Task: estimate the r2SCAN+rVV10 result for a film of LaSe (100) (Fm3̄m) on BaTiO₃ (100) (Amm2) (remark: this method failed a lab check: work of separation).
Answer: work per unit area to separate the interface into two free surfaces 2.16 J/m²